Simulation summary

According to r2SCAN+rVV10, a top Al atom (originally bonded to 3 O) carrying 2 dmae (the surface has 2 H on its O atoms; dmae = 2-dimethylaminoethoxide) on adsorbate-free α-Al₂O₃(0001) (cell area 1.37 nm²) (remark: crowded by its periodic images) has a Bader charge of the Al atom of 2.58 e, a total Bader charge of the ligands of -1.71 e, an outward displacement of the Al atom of 1.06 Å, a length of the Al atom's shortest bond to the surface of 1.81 Å and a number of the Al atom's remaining bonds to the surface of 3.
At the r2SCAN+rVV10 level, a top Al atom (originally bonded to 5 F) carrying 1 NH2 (the surface has 1 F fewer) on alpha-AlF₃ (01-12), 5-fold coordinated site (cell area 1.92 nm²) shows a Bader charge of the Al atom of 2.62 e, a total Bader charge of the ligands of -0.77 e, an outward displacement of the Al atom of 0.04 Å, a length of the Al atom's shortest bond to the surface of 1.74 Å and a number of the Al atom's remaining bonds to the surface of 4.